Computed values

We ran HSE06 on Ra3SrCa2Se3Te3 in Cm (remark: doubtful: it includes the strain energy of another functional's geometry) and found that its mixing energy relative to RaSrSeTe and RaCaSeTe in the R3m structure is 3.454 meV atom⁻¹.